First-principles data

compound & theory & remark & result \\
\hline
Ge_ad on free-standing ML h-BN & r2SCAN+rVV10 & not checked against measurements & formation energy when neutral (from diamond-structure Ge) 3.39 eV \\
neighbouring pair of Cl_S substitutions in the same S sublayer of a free-standing 2H-MoS2 monolayer & rev-vdW-DF2 & a lower bound, as the guest's own compounds aren't counted; not checked against measurements & neutral dopant formation energy in Mo-rich conditions with Cl2(g) as the Cl reference -0.68 eV; neutral dopant formation energy in S-rich conditions with Cl2(g) as the Cl reference 1.99 eV \\
Ru on W's site beside an adatom of H in free-standing monolayer 2H-WS2 & r2SCAN+rVV10 & a lower bound, as the guest's own compounds aren't counted; not checked against measurements & E_f(q = 0) (W-rich, Ru from hcp Ru, H from H2 gas) 3.10 eV; E_f(q = 0) (S-rich, Ru from hcp Ru, H from H2 gas) 0.55 eV \\
substrate-free 1L 2H-WSe2 with one Mn adatom & HSE06 & a hybrid suits the metal reservoir poorly; not checked against measurements & neutral-defect formation energy with μ_Mn from α-Mn 2.15 eV \\